Relaxed structures from a DFT study of As on Ga's site near the interface of Al2O3 on In0.5Ga0.5As(110)

They can include metastable forms and reference structures, such as a clean host or a free molecule. Learned potentials proposed many of the starting structures, and made any amorphous part.

A periodic cell (Al60As55Ga29H4In24O90, charge +1, net moment 1 μB), relaxed in HSE06:
262
Lattice="11.849 0 0 0 12.4576 0 0.4713 -0.3127 30.4117" pbc="T T T"
As 1.67 4.133 0.145
As 1.641 8.224 0.192
As 7.368 8.258 0.183
As 1.649 12.437 0.309
As 7.826 4.132 0.421
Ga 3.115 6.19 0.486
Ga 9.087 1.9 0.628
Ga 8.908 6.449 0.648
Ga 8.957 10.02 0.72
Ga 2.745 10.295 0.815
As 7.767 12.273 0.831
Ga 2.782 2.099 0.858
H 8.592 12.291 2.104
In 0.246 4.126 2.346
In 0.293 8.21 2.433
In 6.141 4.16 2.485
As 10.46 6.193 2.546
In 6.076 8.208 2.461
In 0.19 12.358 2.486
As 10.512 2.029 2.614
As 4.486 2.114 2.619
As 4.466 6.159 2.579
As 10.477 10.238 2.641
As 4.431 10.253 2.604
In 5.862 12.393 2.679
Ga 9.032 2.018 4.627
As 1.715 4.112 4.567
As 7.685 4.099 4.608
Ga 9.064 6.172 4.616
As 1.764 8.212 4.612
As 7.656 8.227 4.58
Ga 8.989 10.309 4.627
As 1.752 12.392 4.615
Ga 3.091 2.05 4.683
Ga 3.153 6.144 4.651
Ga 3.095 10.302 4.682
As 7.623 12.403 4.659
In 0.177 -0.016 6.699
In 6.056 -0.049 6.745
As 10.395 2.017 6.706
In 0.153 4.088 6.661
In 6.095 4.087 6.695
As 4.488 6.146 6.728
As 10.396 6.153 6.709
In 0.166 8.195 6.674
In 6.067 8.226 6.658
As 4.493 10.313 6.72
As 10.446 10.323 6.663
As 4.471 2.03 6.751
As 1.748 -0.057 8.782
Ga 3.098 2.036 8.822
Ga 9.081 2.063 8.808
As 1.711 4.093 8.777
As 7.656 4.082 8.803
Ga 9.075 6.112 8.805
Ga 3.099 6.155 8.771
As 1.738 8.241 8.756
As 7.64 8.151 8.782
Ga 3.107 10.316 8.762
As 9.01 10.33 8.767
As 7.625 0.044 8.853
As 4.473 6.147 10.817
In 12.007 8.214 10.839
As 4.493 10.315 10.795
In 12.014 -0.019 10.861
As 4.443 2.032 10.909
As 10.39 2.029 10.905
In 6.071 4.081 10.896
In 12.014 4.082 10.899
As 10.401 6.15 10.896
In 6.048 8.223 10.889
As 10.398 10.327 10.865
In 6.022 -0.034 10.957
As 1.76 -0.095 12.939
Ga 3.122 6.166 12.88
As 1.76 8.254 12.9
Ga 3.166 10.316 12.868
Ga 8.879 10.349 12.875
As 7.59 -0.007 13.027
Ga 3.12 2 13.03
Ga 8.998 2.032 12.985
As 1.772 4.089 12.966
As 7.614 4.102 13.007
Ga 9.011 6.156 12.971
As 7.619 8.212 12.965
As 10.282 10.287 14.847
In 11.86 -0.113 14.889
In 11.946 8.312 14.931
As 4.591 10.385 14.872
As 10.466 2.045 14.984
As 4.392 6.159 14.986
As 10.436 6.166 15.003
In 6.014 4.083 15.121
In 12.045 4.1 15.051
In 6.008 8.21 15.062
As 4.461 2.001 15.159
In 6.227 -0.004 15.325
Ga 2.616 6.451 16.697
Ga 3.024 10.299 16.731
As 1.638 -0.09 16.915
Ga 8.926 10.268 16.929
Ga 2.806 2.042 17.032
As 7.914 3.844 16.973
Ga 9.014 6.033 17.024
As 1.375 8.484 17.13
As 7.578 8.078 17.177
Ga 9.587 1.778 17.31
As 1.492 4.259 17.327
As 7.815 -0.017 17.436
H 3.98 10.396 17.99
H 7.111 3.989 18.246
O 3.581 6.638 18.336
O 10.324 9.988 18.291
O 10.796 2.818 18.456
O 3.389 1.456 18.9
O 9.957 5.543 18.856
O 10.469 0.483 19.025
O 4.974 4.063 19.146
Al 11.319 4.432 19.098
Al 10.973 11.341 19.214
Al 2.093 0.138 19.291
Al 3.791 5.286 19.415
Al 3.855 7.85 19.581
Al 7.031 8.445 19.628
O 5.157 9.027 19.586
Al 9.729 9.104 19.729
O 8.039 9.873 19.69
O 0.785 11.179 19.726
O 8.751 7.66 19.873
Al 11.16 1.817 19.962
Al 4.012 2.684 19.999
O 6.256 11.566 20.074
O 2.768 4.087 20.235
O 3.19 11.271 20.242
O 1.097 1.358 20.273
Al 8.986 6.028 20.258
O 2.282 8.364 20.339
Al 4.847 10.612 20.341
O 5.925 2.297 20.422
Al 6.229 4.014 20.409
O 0.699 5.702 20.414
O 7.337 5.381 20.538
O 4.517 6.505 20.526
Al 1.873 10.104 20.532
O 10.927 3.602 20.737
O 11.274 8.538 20.668
Al 6.302 0.673 20.772
O 10.062 10.738 20.764
Al 8.079 11.194 20.774
Al 0.775 7.393 20.9
O 8.033 0.52 21.114
O 6.689 7.945 21.397
Al 1.649 4.616 21.495
Al 5.927 6.321 21.612
O 10.657 1.188 21.684
O 3.535 2.144 21.678
Al 1.845 1.786 21.799
O 5.432 4.504 21.921
O 9.816 5.928 21.872
Al 11.17 9.944 21.977
O 5.223 0.408 22.083
O 1.178 9.958 22.149
O 4.965 10.183 22.11
Al 9.002 1.403 22.234
Al 10.2 4.195 22.244
O 7.743 10.481 22.403
O 1.127 3.202 22.521
O 8.734 3.135 22.61
Al 6.442 9.252 22.554
O 2.61 5.439 22.719
O 0.559 7.077 22.708
O 1.402 0.503 22.964
Al 4.806 1.968 23.001
Al 10.621 7.148 23.003
Al 11.455 0.419 23.056
O 5.181 6.59 23.177
O 10.415 8.876 23.185
Al 4.744 11.603 23.244
Al 4.306 5.027 23.339
O 11.029 11.238 23.295
O 8.929 0.432 23.712
O 11.122 4.383 23.721
Al 1.95 9.664 23.716
O 2.876 8.182 23.83
O 6.435 1.962 23.891
Al 1.952 6.619 23.915
O 4.262 3.414 24.046
Al 7.942 11.385 23.958
Al 7.584 3.292 24.113
O 3.189 10.898 24.133
O 4.077 0.733 24.165
O 6.121 8.728 24.183
O 6.242 11.683 24.194
Al 0.455 2.992 24.297
O 11.168 1.558 24.363
Al 4.511 7.647 24.403
Al 2.334 0.564 24.487
O 10.114 6.707 24.621
Al 10.707 10.039 24.599
O 6.921 4.745 24.658
O 3.581 6.026 24.908
O 0.684 9.687 24.912
O 2.049 2.236 24.963
O 8.858 10.276 24.957
Al 9.496 1.277 25.223
Al 5.989 0.666 25.271
Al 11.224 5.334 25.259
O 8.808 2.91 25.35
O 0.894 6.395 25.388
Al 3.683 2.786 25.578
O 12.078 3.839 25.854
Al 6.541 8.497 25.898
O 2.044 -0.199 26.04
O 7.706 0.461 25.954
Al 3.311 11.027 25.97
O 7.514 7.003 26.071
O 4.808 8.168 26.122
Al 9.262 7.025 26.151
O 5.003 1.799 26.341
Al 6.838 5.302 26.286
O 4.916 11.463 26.309
O 10.764 10.312 26.377
Al 3.77 5.612 26.638
O 2.983 3.987 26.735
O 10.186 5.643 26.755
O 2.51 9.71 26.82
Al 0.646 9.945 26.766
Al 8.972 10.092 26.78
O 10.076 1.406 26.873
O 7.125 9.809 26.917
O 5.36 5.433 27.072
Al 1.173 6.814 27.134
Al 8.969 3.04 27.151
Al 1.313 3.667 27.242
O 9.44 8.363 27.278
O 2.888 6.962 27.432
O 7.714 4.293 27.483
Al 3.727 8.565 27.508
O 12.145 8.272 27.58
Al 7.907 0.331 27.716
Al 5.745 10.725 27.683
Al 1.751 0.322 27.81
O 0.936 1.976 27.817
O 0.735 5.266 27.943
O 0.493 11.46 27.956
O 9.062 11.46 27.974
Al 4.951 1.198 28.081
Al 11.077 1.851 28.228
O 6.274 -0.134 28.294
O 3.38 0.55 28.254
O 8.034 1.976 28.27
O 10.392 3.499 28.306
Al 10.849 5.201 28.335
O 4.728 9.574 28.477
Al 10.657 8.247 28.607
Al 6.942 3.302 28.849
Al 10.714 11.475 28.765
O 5.426 2.549 29.034
O 10.506 6.596 29.341
O 10.69 0.705 29.491
O 10.578 9.806 29.479
H 4.669 5.892 29.756

A periodic cell (Al60As55Ga29H4In24O90), relaxed in HSE06:
262
Lattice="11.849 0 0 0 12.4576 0 0.4713 -0.3127 30.4117" pbc="T T T"
As 1.667 4.139 0.136
As 1.647 8.238 0.181
As 7.36 8.257 0.175
As 1.653 12.452 0.3
As 7.832 4.136 0.421
Ga 3.116 6.199 0.478
Ga 9.08 1.898 0.643
Ga 8.906 6.456 0.655
Ga 8.949 10.022 0.704
Ga 2.75 10.308 0.815
As 7.75 12.276 0.818
Ga 2.784 2.111 0.861
H 8.576 12.28 2.092
In 0.234 4.135 2.339
In 0.293 8.223 2.428
In 6.145 4.17 2.488
As 10.455 6.205 2.548
In 6.08 8.217 2.469
In 0.189 12.367 2.481
As 10.505 2.034 2.619
As 4.488 2.129 2.615
As 4.469 6.165 2.566
As 10.472 10.247 2.602
As 4.434 10.265 2.601
In 5.862 12.407 2.696
As 1.764 -0.048 4.596
Ga 9.021 2.024 4.642
As 1.693 4.124 4.557
As 7.678 4.11 4.614
Ga 3.145 6.143 4.635
Ga 9.055 6.189 4.627
As 1.774 8.214 4.595
As 7.652 8.246 4.586
Ga 9.02 10.318 4.613
Ga 3.08 2.071 4.674
Ga 3.097 10.31 4.685
As 7.622 12.404 4.667
In 0.16 8.222 6.644
As 10.474 10.329 6.598
In 0.169 -0.025 6.667
As 4.446 2.045 6.741
As 10.383 2.016 6.714
In 0.124 4.098 6.658
In 6.074 4.099 6.702
As 4.462 6.156 6.715
As 10.386 6.174 6.715
In 6.063 8.222 6.681
As 4.494 10.324 6.722
In 6.049 -0.023 6.765
As 1.723 -0.049 8.776
Ga 3.071 2.045 8.818
Ga 9.028 2.068 8.805
As 1.689 4.105 8.771
As 7.647 4.097 8.798
Ga 9.028 6.131 8.803
Ga 3.072 6.173 8.765
As 7.616 8.136 8.791
As 1.712 8.258 8.752
Ga 3.093 10.329 8.761
As 8.998 10.351 8.762
As 7.58 0.1 8.867
As 4.44 6.158 10.822
In 11.984 8.245 10.847
As 4.489 10.33 10.794
In 6 0.004 10.944
In 11.994 -0.025 10.869
As 10.375 2.034 10.89
As 4.408 2.055 10.92
In 6.047 4.096 10.878
In 11.986 4.095 10.892
As 10.385 6.168 10.887
In 6.033 8.22 10.868
As 10.399 10.341 10.912
As 1.756 -0.078 12.942
Ga 3.099 6.173 12.881
As 1.753 8.265 12.902
Ga 3.161 10.329 12.862
Ga 8.891 10.362 12.883
As 7.576 0.001 13.024
Ga 3.096 2.019 13.034
Ga 8.98 2.04 12.958
As 1.744 4.103 12.97
As 7.599 4.115 12.993
Ga 8.996 6.174 12.956
As 7.605 8.229 12.958
In 11.849 -0.107 14.881
In 11.943 8.333 14.932
As 10.264 10.299 14.878
As 4.583 10.397 14.878
As 10.453 2.056 14.958
In 12.025 4.114 15.049
As 4.377 6.168 14.987
As 10.426 6.186 14.997
In 5.994 4.092 15.097
In 5.999 8.219 15.05
As 4.451 2.007 15.163
In 6.229 0.005 15.323
Ga 2.606 6.455 16.7
Ga 3.021 10.307 16.737
As 1.619 -0.089 16.923
Ga 8.924 10.283 16.949
Ga 2.799 2.036 17.03
As 7.893 3.874 16.958
Ga 9.007 6.055 17.009
As 1.372 8.488 17.139
As 7.566 8.09 17.179
Ga 9.532 1.829 17.251
As 1.478 4.256 17.332
As 7.81 0.006 17.453
H 3.973 10.411 18.003
H 7.114 3.994 18.249
O 3.578 6.631 18.339
O 10.326 9.973 18.306
O 10.762 2.789 18.444
O 3.391 1.448 18.905
O 9.954 5.531 18.852
O 10.46 0.45 19.07
O 4.976 4.055 19.148
Al 11.299 4.398 19.066
Al 10.981 11.322 19.226
Al 2.094 0.132 19.292
Al 3.789 5.277 19.413
Al 3.858 7.841 19.582
Al 7.033 8.435 19.627
O 5.158 9.019 19.59
Al 9.732 9.091 19.741
O 8.043 9.862 19.7
O 0.793 11.165 19.737
O 8.755 7.649 19.881
Al 11.151 1.796 19.955
Al 4.015 2.675 20.001
O 6.262 11.556 20.078
O 2.775 4.076 20.24
O 1.096 1.351 20.273
Al 8.993 6.015 20.257
Al 4.851 10.605 20.341
O 3.196 11.271 20.256
O 5.93 2.29 20.427
Al 6.231 4.008 20.409
O 0.722 5.707 20.433
O 2.294 8.361 20.353
O 7.341 5.372 20.543
O 4.52 6.494 20.526
Al 1.885 10.099 20.543
O 10.932 3.593 20.722
O 11.279 8.524 20.683
Al 6.31 0.665 20.769
O 10.064 10.717 20.781
Al 8.091 11.186 20.779
Al 0.789 7.39 20.913
O 8.037 0.511 21.124
O 6.689 7.938 21.399
Al 1.657 4.612 21.498
Al 5.929 6.313 21.612
O 10.664 1.192 21.699
O 3.538 2.135 21.682
Al 1.846 1.78 21.798
O 5.436 4.496 21.924
O 9.828 5.917 21.872
Al 11.178 9.932 21.985
O 5.231 0.403 22.083
O 4.97 10.177 22.113
Al 9.008 1.397 22.238
Al 10.216 4.184 22.238
O 1.186 9.949 22.159
O 7.748 10.472 22.407
O 1.13 3.196 22.522
O 8.744 3.13 22.61
Al 6.446 9.246 22.555
O 2.616 5.429 22.728
O 0.569 7.077 22.723
O 1.408 0.497 22.966
Al 4.812 1.962 23
Al 10.629 7.14 23.004
Al 11.461 0.412 23.063
O 5.187 6.582 23.179
O 10.421 8.867 23.195
Al 4.751 11.598 23.244
Al 4.312 5.02 23.342
O 11.038 11.23 23.301
O 8.938 0.425 23.716
O 11.129 4.372 23.722
Al 1.958 9.656 23.724
O 2.885 8.175 23.837
O 6.444 1.957 23.889
Al 1.959 6.612 23.921
O 4.271 3.407 24.049
Al 7.949 11.379 23.959
Al 7.594 3.287 24.111
O 3.196 10.893 24.138
O 4.084 0.726 24.165
O 6.127 8.721 24.185
O 6.25 11.68 24.192
Al 0.464 2.983 24.302
O 11.177 1.548 24.373
Al 4.519 7.639 24.408
Al 2.341 0.556 24.49
O 10.12 6.693 24.62
Al 10.714 10.032 24.604
O 6.931 4.74 24.655
O 3.588 6.019 24.913
O 0.691 9.679 24.917
O 2.058 2.229 24.961
O 8.865 10.271 24.959
Al 9.503 1.271 25.227
Al 5.998 0.662 25.27
Al 11.232 5.324 25.262
O 8.817 2.905 25.35
O 0.9 6.387 25.392
Al 3.689 2.779 25.58
O 12.09 3.831 25.858
Al 6.547 8.491 25.901
O 2.048 -0.204 26.044
O 7.714 0.458 25.954
Al 3.318 11.026 25.978
O 7.519 6.996 26.069
Al 9.268 7.015 26.148
O 4.816 8.16 26.127
O 5.014 1.796 26.337
Al 6.846 5.295 26.284
O 4.927 11.456 26.305
O 10.77 10.308 26.378
Al 3.776 5.604 26.642
O 2.989 3.979 26.738
O 10.192 5.633 26.755
O 2.519 9.705 26.823
Al 0.653 9.94 26.77
Al 8.979 10.086 26.781
O 10.081 1.402 26.876
O 7.133 9.804 26.917
O 5.367 5.422 27.067
Al 1.178 6.809 27.138
Al 8.978 3.037 27.152
Al 1.319 3.66 27.256
O 9.446 8.356 27.269
O 2.894 6.956 27.431
O 7.724 4.291 27.481
Al 3.733 8.559 27.515
O 12.149 8.267 27.576
Al 7.917 0.33 27.716
Al 5.755 10.722 27.682
Al 1.759 0.312 27.829
O 0.942 1.967 27.82
O 0.738 5.263 27.945
O 0.5 11.45 27.956
O 9.068 11.457 27.968
Al 4.963 1.198 28.079
O 3.397 0.542 28.237
Al 11.083 1.844 28.234
O 6.283 -0.136 28.29
O 8.039 1.976 28.268
O 10.401 3.494 28.305
Al 10.852 5.196 28.34
O 4.739 9.572 28.474
Al 10.661 8.241 28.603
Al 10.719 11.471 28.765
Al 6.952 3.304 28.854
O 5.434 2.552 29.027
O 10.511 6.595 29.336
O 10.696 0.695 29.49
O 10.577 9.802 29.463
H 4.658 5.894 29.735

A periodic cell (Al60As55Ga29H4In24O90, charge -1, net moment 1 μB), relaxed in HSE06:
262
Lattice="11.849 0 0 0 12.4576 0 0.4713 -0.3127 30.4117" pbc="T T T"
As 1.645 4.147 0.132
As 1.632 8.252 0.174
As 7.352 8.255 0.161
As 1.643 0.008 0.295
As 7.828 4.143 0.427
Ga 3.098 6.208 0.472
Ga 9.069 1.902 0.656
Ga 8.902 6.463 0.663
Ga 8.934 10.029 0.681
Ga 2.738 10.318 0.817
As 7.728 12.285 0.806
Ga 2.764 2.125 0.866
H 8.544 12.275 2.088
In 0.227 4.143 2.353
In 0.286 8.234 2.435
In 6.131 4.177 2.494
In 6.061 8.224 2.459
In 0.174 12.377 2.482
As 10.494 2.044 2.624
As 4.461 2.145 2.613
As 4.452 6.169 2.555
As 10.447 6.214 2.554
As 4.418 10.277 2.597
As 10.456 10.258 2.565
In 5.837 12.427 2.698
Ga 8.973 10.359 4.549
As 1.74 -0.049 4.602
As 1.689 4.122 4.569
As 7.657 4.114 4.617
Ga 3.14 6.147 4.637
Ga 9.036 6.191 4.637
As 1.776 8.211 4.593
As 7.638 8.259 4.564
As 7.574 -0.028 4.666
Ga 9.005 2.022 4.65
Ga 3.071 2.06 4.691
Ga 3.086 10.316 4.694
As 10.42 10.359 6.499
In 0.118 8.264 6.625
In 0.121 -0.01 6.668
As 4.446 2.02 6.75
As 10.342 2.029 6.731
In 6.046 4.095 6.713
In 11.942 4.101 6.662
As 4.463 6.177 6.716
As 10.368 6.185 6.716
In 6.04 8.275 6.655
As 4.488 10.376 6.722
In 6.127 -0.006 6.891
As 1.692 -0.056 8.771
Ga 8.899 1.914 8.799
Ga 3.046 2.043 8.813
As 7.631 4.025 8.793
As 1.675 4.115 8.767
Ga 8.982 6.077 8.797
Ga 3.05 6.198 8.76
As 7.579 8.088 8.784
As 1.675 8.27 8.75
As 9.666 9.434 8.779
Ga 3.078 10.319 8.761
As 7.803 12.202 8.843
In 6.094 0.024 10.774
As 4.443 6.179 10.811
As 4.484 10.383 10.791
In 11.952 -0.024 10.864
As 4.412 2.026 10.898
As 10.335 2.032 10.858
In 6.019 4.091 10.856
In 11.954 4.084 10.88
As 10.366 6.166 10.878
In 6.011 8.273 10.884
In 11.958 8.262 10.875
As 10.38 10.345 11.041
As 1.739 -0.083 12.931
Ga 8.964 2.026 12.931
As 1.747 4.092 12.946
Ga 3.104 6.167 12.873
Ga 8.976 6.166 12.935
As 1.772 8.252 12.906
Ga 3.159 10.333 12.857
Ga 8.845 10.399 12.943
As 7.514 0.022 13.006
Ga 3.097 1.999 13.008
As 7.578 4.109 12.977
As 7.594 8.236 12.971
In 11.837 -0.106 14.871
As 10.445 2.061 14.932
In 11.936 8.332 14.911
As 10.252 10.3 14.911
As 4.564 10.396 14.894
In 12.028 4.113 15.025
As 4.364 6.157 14.993
As 10.418 6.182 14.977
In 5.98 8.215 15.049
In 5.976 4.083 15.075
As 4.431 2 15.16
In 6.217 0.006 15.319
Ga 2.592 6.453 16.7
Ga 2.99 10.286 16.742
As 1.598 -0.096 16.933
As 7.876 3.889 16.941
Ga 2.788 2.025 17.023
Ga 9.002 6.065 16.985
Ga 8.928 10.288 16.97
As 1.339 8.47 17.142
Ga 9.488 1.857 17.195
As 7.559 8.092 17.183
As 1.464 4.246 17.332
As 7.804 0.017 17.456
H 3.923 10.364 18.029
H 7.121 3.987 18.248
O 3.575 6.633 18.338
O 10.337 9.959 18.322
O 10.728 2.752 18.427
O 9.95 5.515 18.842
O 3.398 1.444 18.906
Al 11.271 4.356 19.016
O 10.45 0.42 19.114
O 4.983 4.056 19.147
Al 10.999 11.306 19.235
Al 2.103 0.132 19.292
Al 3.791 5.277 19.408
Al 3.87 7.844 19.577
Al 7.047 8.43 19.628
O 5.173 9.019 19.595
O 8.055 9.856 19.71
Al 9.745 9.083 19.756
O 0.809 11.157 19.75
Al 11.147 1.779 19.949
O 8.769 7.642 19.89
Al 4.022 2.673 19.998
O 6.277 11.553 20.082
O 2.788 4.071 20.241
O 1.1 1.349 20.271
Al 9.007 6.006 20.254
Al 4.865 10.605 20.345
O 3.214 11.28 20.27
O 5.939 2.291 20.426
Al 6.238 4.008 20.404
O 2.318 8.371 20.362
O 7.352 5.37 20.545
O 0.764 5.727 20.458
O 4.532 6.493 20.52
Al 1.909 10.105 20.557
O 10.942 3.589 20.699
O 11.293 8.518 20.701
Al 6.324 0.665 20.765
O 10.075 10.704 20.797
Al 8.112 11.186 20.781
Al 0.817 7.4 20.928
O 8.049 0.51 21.131
O 6.701 7.935 21.403
Al 1.675 4.615 21.499
Al 5.939 6.312 21.61
O 10.678 1.204 21.712
O 3.547 2.131 21.682
Al 1.852 1.781 21.793
O 5.446 4.496 21.924
O 9.848 5.912 21.868
Al 11.194 9.928 21.994
O 5.247 0.404 22.082
O 4.983 10.177 22.119
Al 9.019 1.399 22.241
Al 10.242 4.178 22.226
O 1.203 9.947 22.169
O 7.761 10.472 22.411
O 1.14 3.197 22.52
O 8.76 3.133 22.608
Al 6.459 9.245 22.557
O 2.631 5.425 22.739
O 0.587 7.089 22.741
O 1.419 0.498 22.966
Al 4.824 1.962 22.997
Al 10.646 7.139 23.001
Al 11.473 0.413 23.069
O 5.199 6.583 23.179
O 10.432 8.866 23.204
Al 4.764 11.6 23.245
Al 4.327 5.019 23.346
O 11.053 11.23 23.307
O 8.952 0.426 23.719
O 11.143 4.367 23.721
Al 1.974 9.655 23.733
O 2.902 8.175 23.846
O 6.458 1.96 23.885
Al 1.974 6.612 23.928
Al 7.962 11.38 23.959
Al 7.609 3.29 24.108
O 4.285 3.406 24.05
O 3.208 10.896 24.142
O 4.098 0.726 24.163
O 6.141 8.72 24.188
O 6.264 11.683 24.192
Al 0.479 2.982 24.303
O 11.193 1.547 24.381
Al 4.534 7.637 24.413
Al 2.353 0.554 24.49
O 10.132 6.686 24.616
Al 10.726 10.032 24.608
O 6.941 4.74 24.653
O 3.606 6.018 24.919
O 0.704 9.678 24.922
O 2.073 2.229 24.957
O 8.876 10.273 24.96
Al 9.516 1.273 25.23
Al 6.012 0.666 25.268
O 8.83 2.909 25.348
Al 11.246 5.321 25.261
O 0.914 6.385 25.396
Al 3.699 2.78 25.581
O 12.106 3.83 25.86
Al 6.56 8.491 25.905
O 2.059 -0.201 26.047
O 7.726 0.465 25.953
Al 3.33 11.032 25.985
O 7.531 6.995 26.066
Al 9.281 7.011 26.144
O 4.83 8.158 26.132
O 5.027 1.798 26.333
Al 6.859 5.295 26.283
O 4.942 11.456 26.302
O 10.781 10.311 26.378
Al 3.787 5.602 26.649
O 2.999 3.978 26.741
O 10.203 5.63 26.752
O 2.532 9.707 26.824
Al 0.664 9.942 26.773
Al 8.991 10.087 26.782
O 10.092 1.407 26.878
O 7.146 9.805 26.918
O 5.38 5.42 27.067
Al 1.189 6.81 27.141
Al 8.992 3.041 27.152
Al 1.329 3.661 27.266
O 9.459 8.354 27.259
O 2.906 6.957 27.43
O 7.739 4.296 27.478
Al 3.745 8.56 27.519
O 12.158 8.268 27.57
Al 7.931 0.336 27.716
Al 5.769 10.726 27.682
Al 1.77 0.309 27.845
O 0.952 1.964 27.821
O 0.746 5.267 27.944
O 0.511 11.446 27.954
O 9.078 11.461 27.961
Al 4.977 1.203 28.078
O 3.415 0.538 28.227
Al 11.093 1.844 28.241
O 6.296 -0.131 28.286
O 8.049 1.982 28.265
O 10.414 3.496 28.305
Al 10.861 5.199 28.343
O 4.753 9.575 28.471
Al 10.67 8.241 28.599
Al 10.729 11.473 28.762
Al 6.965 3.311 28.855
O 5.445 2.563 29.015
O 10.516 6.6 29.331
O 10.578 9.803 29.444
O 10.704 0.69 29.486
H 4.632 5.9 29.721
